Simulation summary

r²SCAN gives beta-BiB3O6 an oxygen 2p occupation number per atom of 4.9 and a barycentre of the filled part of the O 2p band referenced to the valence band edge Ev of -3.31 eV.
r²SCAN gives Y2Mg5 [Ibam] an yttrium 4d occupation number per atom of 2.4 and an Y 4d-band center vs. EF (occupied states) of -1.05 eV.
r²SCAN predicts that Rb2Zn3(P2O7)2 [P21] has a rubidium 4p occupation number per atom of 6.0, a barycentre of the filled part of the Rb 4p band referenced to the valence band edge Ev of -8.35 eV, a zinc 3d occupation number per atom of 9.9, a barycentre of the filled part of the Zn 3d band referenced to the valence band edge Ev of -3.71 eV, a phosphorus 3p occupation number per atom of 1.1 and a barycentre of the filled part of the P 3p band referenced to the valence band edge Ev of -5.11 eV.
r²SCAN predicts that Ni3PdO [Pm-3m] has a nickel 3d occupation number per atom of 8.7, a Ni 3d-band center vs. EF (occupied states) of -1.82 eV, a palladium 4d occupation number per atom of 9.4, a Pd 4d-band center vs. EF (occupied states) of -2.78 eV, an oxygen 2p occupation number per atom of 5.0 and an O 2p-band center vs. EF (occupied states) of -8.23 eV.
r²SCAN predicts that tetragonal HfNbAg [P4/nmm] has a hafnium 5d occupation number per atom of 3.0, a Hf 5d-band center vs. EF (occupied states) of -1.84 eV, a niobium 4d occupation number per atom of 4.3, a Nb 4d-band center vs. EF (occupied states) of -1.61 eV, a silver 4d occupation number per atom of 9.7 and an Ag 4d-band center vs. EF (occupied states) of -5.44 eV.
r²SCAN predicts that K4PbU3O12 [Im-3m] has a potassium 3p occupation number per atom of 6.0, a barycentre of the filled part of the K 3p band referenced to the valence band edge Ev of -12.62 eV, a lead 6s occupation number per atom of 1.8, a barycentre of the filled part of the Pb 6s band referenced to the valence band edge Ev of -5.23 eV, a lead 6p occupation number per atom of 0.9 and a barycentre of the filled part of the Pb 6p band referenced to the valence band edge Ev of -3.65 eV.
r2SCAN+rVV10 gives tetragonal SrIn2Bi [P4/mmm] a bismuth 6p occupation number per atom of 3.6 and a Bi 6p-band center vs. EF (occupied states) of -2.36 eV.
r²SCAN predicts that tetragonal Ag9Au2Sn [P4/mmm] has a tin 5p occupation number per atom of 3.1 and a Sn 5p-band center vs. EF (occupied states) of -3.46 eV.
r²SCAN predicts that tetragonal ZrFe2SiP [I4mm] has a zirconium 4d occupation number per atom of 3.1, a Zr 4d-band center vs. EF (occupied states) of -2.96 eV, an iron 3d occupation number per atom of 7.1, a Fe 3d-band center vs. EF (occupied states) of -2.00 eV, a silicon 3p occupation number per atom of 3.0 and a Si 3p-band center vs. EF (occupied states) of -4.23 eV.
r²SCAN predicts that Mg6Ir2Pt [P-3m1] has an iridium 5d occupation number per atom of 8.7, an Ir 5d-band center vs. EF (occupied states) of -2.20 eV, a platinum 5d occupation number per atom of 9.5 and a Pt 5d-band center vs. EF (occupied states) of -3.44 eV.
r²SCAN predicts that NpCoGe2 [Cmcm] has a neptunium 6d occupation number per atom of 2.5, a Np 6d-band center vs. EF (occupied states) of -3.08 eV, a neptunium 5f occupation number per atom of 4.1, a Np 5f-band center vs. EF (occupied states) of -0.84 eV, a cobalt 3d occupation number per atom of 8.0 and a Co 3d-band center vs. EF (occupied states) of -1.61 eV.
r²SCAN gives monoclinic Y3Cu3Ga [C2/m] a gallium 4p occupation number per atom of 2.8 and a Ga 4p-band center vs. EF (occupied states) of -2.21 eV.
r²SCAN gives triclinic K2MgCr2O8·2H2O [P-1] a hydrogen 1s occupation number per atom of 0.3 and a barycentre of the filled part of the H 1s band referenced to the valence band edge Ev of -6.78 eV.
r2SCAN+U+rVV10 predicts that monoclinic MnHCO3 [P2_1/c] has a manganese 3d occupation number per atom of 5.2, a barycentre of the filled part of the Mn 3d band referenced to the valence band edge Ev of -2.42 eV, a hydrogen 1s occupation number per atom of 0.3, a barycentre of the filled part of the H 1s band referenced to the valence band edge Ev of -6.98 eV, a carbon 2p occupation number per atom of 1.5 and a barycentre of the filled part of the C 2p band referenced to the valence band edge Ev of -7.03 eV.
r²SCAN predicts that ScRh4Zn3 [R-3m] has a scandium 3d occupation number per atom of 1.9, a Sc 3d-band center vs. EF (occupied states) of -2.53 eV, a rhodium 4d occupation number per atom of 8.6, a Rh 4d-band center vs. EF (occupied states) of -2.11 eV, a zinc 3d occupation number per atom of 10 and a Zn 3d-band center vs. EF (occupied states) of -6.79 eV.
r²SCAN predicts that BiRhO3 [Pnma] has an oxygen 2p occupation number per atom of 4.9 and a barycentre of the filled part of the O 2p band referenced to the valence band edge Ev of -4.36 eV.
r²SCAN gives monoclinic Cr2TiSe4 [Cm] a chromium 3d occupation number per atom of 4.8, a Cr 3d-band center vs. EF (occupied states) of -2.59 eV, a titanium 3d occupation number per atom of 2.7, a Ti 3d-band center vs. EF (occupied states) of -2.68 eV, a selenium 4p occupation number per atom of 4.6 and a Se 4p-band center vs. EF (occupied states) of -3.87 eV.
r2SCAN+U+rVV10 predicts that monoclinic Ge3VCl9 [Cc] has a germanium 4s occupation number per atom of 1.9, a barycentre of the filled part of the Ge 4s band referenced to the valence band edge Ev of -5.86 eV, a germanium 4p occupation number per atom of 1.6, a vanadium 3d occupation number per atom of 3.4, a barycentre of the filled part of the V 3d band referenced to the valence band edge Ev of -2.11 eV and a chlorine 3p occupation number per atom of 5.4.
r²SCAN predicts that NaEu3Ti4O12 [Pm] has an oxygen 2p occupation number per atom of 4.9 and an O 2p-band center vs. EF (occupied states) of -4.76 eV.
r²SCAN predicts that tetragonal Sr2Pd3CuSb4 [P-4m2] has a palladium 4d occupation number per atom of 9.4, a Pd 4d-band center vs. EF (occupied states) of -3.35 eV, a copper 3d occupation number per atom of 9.8, a Cu 3d-band center vs. EF (occupied states) of -2.96 eV, an antimony 5s occupation number per atom of 1.7 and a Sb 5s-band center vs. EF (occupied states) of -9.59 eV.
r²SCAN predicts that RhPTe [Pca21] has a rhodium 4d occupation number per atom of 8.2, a barycentre of the filled part of the Rh 4d band referenced to the valence band edge Ev of -2.85 eV, a phosphorus 3p occupation number per atom of 3.4, a barycentre of the filled part of the P 3p band referenced to the valence band edge Ev of -3.59 eV, a tellurium 5s occupation number per atom of 1.8 and a barycentre of the filled part of the Te 5s band referenced to the valence band edge Ev of -11.82 eV.
r2SCAN+rVV10 predicts that rhombohedral Rb3La3NpS8 [R-3m] has a neptunium 5f occupation number per atom of 3.9, a barycentre of the filled part of the Np 5f band referenced to the valence band edge Ev of -0.80 eV, a sulfur 3p occupation number per atom of 4.8 and a barycentre of the filled part of the S 3p band referenced to the valence band edge Ev of -1.87 eV.
r²SCAN predicts that orthorhombic Hf7Co2Bi2 [Imm2] has a bismuth 6p occupation number per atom of 3.6 and a Bi 6p-band center vs. EF (occupied states) of -3.46 eV.
r²SCAN gives tetragonal TiTa4Fe5 [P4/mmm] a titanium 3d occupation number per atom of 2.9, a Ti 3d-band center vs. EF (occupied states) of -2.03 eV, a tantalum 5d occupation number per atom of 4.0, a Ta 5d-band center vs. EF (occupied states) of -2.84 eV, an iron 3d occupation number per atom of 6.9 and a Fe 3d-band center vs. EF (occupied states) of -2.11 eV.